LDA predicts that Ni2Si3 [P6_3/mmc, No. 194] has a V/N of 12 Å³/atom.
PET-MAD-S 1.6+D3(BJ) (machine-learned potential) gives CdZnGeSe4 [I-4, No. 82] (+2.4% uniaxial strain along [100]) a V/N of 25 Å³/atom.